ZrYSb (I4/mmm, #139) by r2SCAN meta-GGA => shear elastic modulus 45 GPa, tensile modulus 114 GPa
WLaO3N (Ima2, #46) by r2SCAN meta-GGA => theoretical minimum direct band gap 3.50 eV
monoclinic TiLi2O3 by r²SCAN+U => ΔH_f -2.88 eV/atom; vs experimental value: formation enthalpy -2.8859 eV/atom (298.15 K)
V2Rb9P4F5 (Cmme, #67) by r2SCAN meta-GGA (remark: the magnetic order is undecided) => net magnetic moment μ 0.10 μB per atom
NiCuF4 (Cmmm, #65) by r²SCAN+U => net magnetic moment μ 0.00 μB per atom
CrLaSrO4 (I4mm, #107) by r2SCAN meta-GGA => ρ 6.13 g/cm³, energy above the convex hull of competing phases -24 meV/atom, atomization energy per atom 6.09 eV/atom
ZnHgCs2F6 (Fm-3m, #225) by HSEsol => volume per atom 16.4 Å³/atom
CoCs2SiO5 (Aem2, #39) by r2SCAN meta-GGA => volume per atom 19.9 Å³/atom
ZrScTlS4 (C2/c, #15) by r²SCAN+rVV10 => ρ 4.68 g/cm³, atomization energy per atom 5.21 eV/atom
CsCuF3 (Pbcn), compare: structure by DFT (PBE) => PBE-optimized volume 20.11 Å³/atom, formation energy (DFT-PBE) -2.055 eV/atom, highest PBE-calculated magnetic moment on any atom 0.69 Bohr magnetons
CdTlICl2 (C2/c, #15) by r²SCAN+rVV10 => net magnetic moment μ 0.00 μB per atom
HgB2O3F (P-3, #147) by r²SCAN+rVV10 => B_0 76 GPa
Lu2Co12P7 (P-6) by r2SCAN meta-GGA => maximum atomic magnetic moment μ_max 1.23 Bohr magnetons, magnetization 0.30 T, magnitude of the spin polarization at the Fermi level 26 %, energy gain of the FM state over the most stable alternative spin configuration 11 meV per magnetic atom; vs experimental value: saturation moment per atom 0.19 μB
AgAuTe4 (P2/c) by vdW-DF3-opt2 => net magnetic moment μ 0.00 μB per atom
CdCO3 (R3m, #160) by HSE06 hybrid DFT => theoretical E_gap 2.95 eV
Rb2SeS4 (C2/m, #12) by r²SCAN+rVV10 => ΔH_f -0.71 eV/atom